| Compound | System | Method | Remark | Result |
|---|---|---|---|---|
| W on the Co sublattice at the Σ3 (112)[1-10] symmetric tilt GB of CaF2-type CoSi2 | areal solute density 1/1.04 nm⁻² | RPBE | not checked against measurements; the fracture surfaces are metastable; a lower, rearranged form isn't counted | Rice-Wang change in work of separation per solute atom, solute at its most stable site on either fracture surface (negative if embrittling) -0.44 eV |
| Ge at the coincidence interface of Rh(111) with O-terminated α-quartz SiO2(0001) | one solute atom per 0.81 nm², matched at 13:4 surface cells, rotated by 13.9°, SiO2 strained by -1.5% and -1.5% | r²SCAN | this method missed its lab check; an idealized interface, with no sites tried inside the SiO2; may depend strongly on the coverage; the host has moments that may be an artifact; the fracture surfaces are metastable; the bare oxygen-rich face may have a lower form | Rice-Wang strengthening energy per solute atom (positive = strengthening, negative = embrittling), solute remaining on the Rh surface -1.03 eV; areal change in interface separation energy caused by the solute, solute left on the Rh surface -0.20 J/m² |
| interstitial F at the metastable form of the coincidence interface of Al3Sc(111) with N-terminated wurtzite AlN(000-1) | one solute atom per 1.16 nm², with AlN strained 3.2% and 3.2% to fit a 4:13 surface-cell match at 13.9° rotation | GGA-PBEsol | the same calculation in r2SCAN missed its lab check; an idealized interface, with no sites tried inside the AlN; the clean interface may be only metastable; the conductor would break within itself first; the fracture surfaces are metastable; includes a transfer of charge that parted faces wouldn't have | Rice-Wang embrittlement energy per solute atom, signed negative for embrittlers and positive for cohesion enhancers, solute ending up on the AlN fracture surface 1.83 eV |
| In at a Σ = 19 (116)[1-10] symmetric tilt GB in body-centred cubic Mo | areal solute density 1/0.61 nm⁻² | GGA-PBEsol | only its sign in r2SCAN was checked against measurements | Rice-Wang ΔW_sep per solute, no solute migration to a better surface site after cleavage (< 0 embrittling) -0.93 eV |
| substitutional Ru on Ni sites at the NiAl(110)/TaN(0001) interface (WC-type TaN, Ta-terminated) | one solute atom per 1.51 nm², with TaN strained 1.5% and -0.6% to fit a 13:20 surface-cell match at 16.1° rotation | RPBE | the same calculation in r2SCAN missed its lab check; an idealized interface, with no sites tried inside the TaN; the conductor would break within itself first | Rice-Wang embrittlement energy per solute atom, signed negative for embrittlers and positive for cohesion enhancers, solute ending up on the NiAl fracture surface 0.22 eV |
| Nb at the coincidence interface of Cu(111) with Ti-terminated TiN(111) | one solute atom per 0.66 nm², matched at 4:3 surface cells, rotated by 30°, TiN strained by -2.4% and -2.4% | r²SCAN | this method missed its lab check; an idealized interface, with no sites tried inside the TiN; the conductor would break within itself first | Rice-Wang embrittlement energy per solute atom, signed negative for embrittlers and positive for cohesion enhancers, solute ending up on the TiN fracture surface 0.72 eV; ΔW_sep/A, solute on the TiN fracture surface 0.17 J/m² |
| interstitial F at the Σ3 (111)[1-10] symmetric tilt grain boundary in IrAl with the CsCl structure | areal solute density 1/0.62 nm⁻² | RPBE | not checked against measurements; the fracture surfaces are metastable | Rice-Wang change in work of separation per solute atom, solute at its most stable site on either fracture surface (negative if embrittling) -2.23 eV |
| Co at the coherent Rh(111)/Ru(0001) interface | one impurity atom per 0.75 nm², near-coincidence match of 1:1 surface cells, in-plane rotation 0°, misfit accommodated by straining the ruthenium -0.6% and -0.6% | RPBE | the same calculation in r2SCAN missed its lab check; an idealized interface, with no sites tried inside the Ru; the conductor would break within itself first | Rice-Wang strengthening energy per solute atom (positive = strengthening, negative = embrittling), solute remaining on the Ru surface 0.67 eV |